Formula & Symmetry & System & Method & Result \\
\hline
SrPbZn2O2S2 & P3m1 & sheet, 1 layer & rev-vdW-DF2 & hole mass (harmonic mean over directions) 0.371 m_e \\
Pd$_{2}$SrS$_{4}$ & P2$_{1}$/m, no. 11 & - & MS2 & calculated widest gap near the Fermi level 1.233 eV; calculated gap between filled and empty levels 1.233 eV \\